When tetragonal BaSrO$_{2}$ (P4/mmm, tetragonal) (at 6 GPa) is calculated with HSE06@PBE, the calculated band gap is 3.45 eV.